Computed values

amorphous oxide of In and Ga in the atomic ratio 2:1, O atom (bonded to 3 In; 2.66 Å from the defect) at an O vacancy (charge +2; the missing O was bonded to 4 In; nearest metals In at 2.3 Å, In at 2.4 Å, In at 2.5 Å, In at 2.8 Å and In at 3.0 Å) by HSE06 on r2SCAN geometries (remark: such values missed their lab check; a learned potential made the glass) => ¹⁷O quadrupole coupling constant (C_Q) 5.70 MHz